Computed values

With r2SCAN, we obtain for orthorhombic BF8Nb (space group #59) a mass per unit volume of 3.13 g cm⁻³ and a cohesive energy (E_coh) of 5.14 eV atom⁻¹.
With PBE, we obtain for tetragonal CsP3Zn4 (space group #123) a mass per unit volume of 4.59 g cm⁻³, an energy above the convex hull of competing phases of -41 meV per atom and a cohesive energy (E_coh) of 2.27 eV atom⁻¹.
With r2SCAN+U, we obtain for orthorhombic Cl3NaV (space group #62) a mass per unit volume of 2.82 g cm⁻³ and an energy above the convex hull of competing phases of 29 meV per atom.
Calculations on hexagonal BiNa3 (space group #194) with r2SCAN yield a mass per unit volume of 3.76 g cm⁻³ and a cohesive energy (E_coh) of 1.89 eV atom⁻¹. Experimentally, BiNa3 (P63/mmc) has a density of 3.7 g/cm³.